Computed values

Compound  System  Functional  Remark  Mean ICOHP of the intact back bonds to Rh before the modification (surface Rh bonded to 2 S of the added atoms) [eV]  Mean ICOHP of the intact back bonds to Rh after the modification (surface Rh bonded to 2 S of the added atoms) [eV]
initially clean Rh(100) after adsorption of 10.5 S atoms per nm²  surface area of 1.15 nm² per cell  r2SCAN+rVV10  a rebuilt layer, which a real surface needn't reach; from a provisional projection; its electronic state is in doubt; r2SCAN+rVV10's magnetism here may be an artefact  -1.29  -1.03